DFT results

Ce1 Er3 S6 (space group P21/m)
functional: r2SCAN
remark: 4f levels left out; 4f moments left out
gap slope with pressure: -67.8 meV/GPa
calculated gap slope with log volume: 5.26 eV
calculated least direct gap slope with log volume: 5.42 eV
log moment slope with log volume: 0.13
hydrostatic bulk modulus: 77.5 GPa

C7H13CoN6 (space group P21/m)
functional: r2SCAN+rVV10
gap slope with pressure: 11.7 meV/GPa
calculated gap slope with log volume: -0.18 eV
calculated least direct gap slope with log volume: -0.41 eV
hydrostatic bulk modulus: 15.1 GPa